formula & method & remark & E$_{ad}$, free-atom reference (negative for exothermic adsorption) [eV] \\
\hline
isolated Rh adatom on the clean (010) surface of NiSi (space group Pnma, shortest axis b) & RPBE & the same calculation in r2SCAN+rVV10 missed its lab check on metal adatoms; the thin slab distorts; the surface is metastable, as it has a lower form & -6.025 \\
single ruthenium adatom on Ta(110) whose surface layer is a quarter Zn & DFT-PBEsol & the same calculation in r2SCAN+rVV10 missed its lab check on metal adatoms; the added element's arrangement is assumed & -7.494 \\